Calculated properties

1. ordered In0.2Al0.8Sb0.2As0.8 (Imm2): MACE-MPA-0 (machine-learned potential) Debye characteristic temperature from elastic data 293.5 K
2. Hf5Zn (P-62m): r²SCAN+SOC average volume per atom 20.9 Å³/atom
3. B2AsSb (R3m), +3% uniaxial strain along [1-100], other dimensions held: HSE12s calculated minimum direct band gap 1.647 eV
4. NbCuNi6 (Cmmm), -3% biaxial strain in the (001) plane, other dimensions held: MN15-L density of states within about 0.2 eV of the Fermi energy 0.856 states/eV per atom
5. CoMn2Ni (P4/mmm): DFT-PBEsol (remark: not the ground state) bulk elastic modulus 402 GPa
6. In5Sn (C2/m): DFT-r2SCAN density of states within about 0.2 eV of the Fermi energy 0.426 states/eV per atom, GH 6.95 GPa, Hill-averaged Young's modulus 19.71 GPa, intraband plasma frequency ωp (isotropic average) 9.402 eV, direction-averaged ρλ 8.294 10⁻¹⁶ Ω m², Hill-averaged Poisson ratio 0.419
7. MgGeS2 (R-3m): DFT-r2SCAN average volume per atom 18.9 Å³/atom
8. Sr6N2BiSb (Fm-3m): DFT-HSE06 (remark: doubtful: it includes the strain energy of another functional's geometry) mixing enthalpy with respect to Pm-3m Sr3NBi and Pm-3m Sr3NSb 0.775 meV atom⁻¹